First-principles data

| Formula | Symmetry | System | Functional | Remark | Result | experiment |
|---|---|---|---|---|---|---|
| t-zirconium dioxide(100) surface | - | 8.9 Å thick | GGA-PBEsol | - | computed Eg^dir 3.145 eV | ZrO2 (tetragonal, P42/nmc): smallest direct gap 5.87 eV (film, nanostructure, 5 nm layers in Al2O3 nanolaminate, Al2O3 absorption subtracted, optical transmission and reflection) |
| Sn2AuPd | - | (10-10) slab, about 15 Å thick, with antimony in place of the outermost tin | r2SCAN meta-GGA | - | work function 4.76 eV | - |
| monoclinic TaHfSe4 | #12 | - | PBE+D3(BJ) | - | D(E) averaged from about 0.2 eV below to about 0.2 eV above EF 0.346 states/eV per atom | - |
| trigonal magnesium silicon nitride | #156 | - | MACE-MPA-0 (machine-learned potential) | - | V/N 11.0 Å³/atom | - |
| trigonal SnSi2Ge3(11-20) surface | #156 | 4.1 Å film with H-terminated surfaces | WC | doubtful: it includes the strain energy of another functional's geometry | surface energy γ relative to the bulk crystal and gas-phase H2 0.146 J/m2 | - |
| trigonal Ge6SiC | #156 | - | r2SCAN meta-GGA | - | D(E) averaged from about 0.2 eV below to about 0.2 eV above EF 0.064 states/eV per atom | - |
| hexagonal Ti5Si3C | #193 | vanadium-for-Ti substitution (8-fold site), 1-in-20 replacement | PET-OMAD-S (machine-learned potential) | - | substitutional energy 0.11 eV | - |
| Mo2GaC MAX phase | P63/mmc | neutral Mo vacancy, 32-atom cell, from the pure elements | GGA-PBE | doubtful: it includes the strain energy of another functional's geometry | formation energy E_f 0.95 eV | - |